Computed values

formula	case	method	theoretical band gap [eV]
rhombohedral barium bismuth oxide	[0001] axis strained by +1.6%, remaining dimensions unchanged	hybrid DFT (HSE06)	0.97